crystal & space group & case & functional & remark & integrated spin density summed over all B sites [electrons] & integrated spin density summed over all N sites [electrons] \\
\hline
BN & F-43m, cubic & boron-on-nitrogen antisite defect (B_N), charge 0, spin 1, about Cs symmetry & r2SCAN on HSE06 geometries & the ground state is unsure & 1.49 & 0.51 \\